{"formula": "Cd8Hg2Te3SSe6", "sg": "Pm", "xc": "DFT-PBEsol", "ΔE_mix vs. R3m Cd4HgS2Se3 and R3m Cd4HgTe2Se3 [meV/atom]": 2.012}